Formula & System & Functional & Remark & Transition level above valence band of 4H-SiC (+1/0) [eV] \\
\hline
carbon dangling bond back-bonded to three silicon atoms near the interface of SiO$_{2}$ on the polar basal faces of 4H-SiC (model #4) & 0.9 Å into the 4H-SiC from interface 2, the C face, (000-1), of 4H-SiC against SiO2 & TASK & one site in one model; one charge is only metastable; the same calculation in HSE06 failed its lab check & -0.36 \\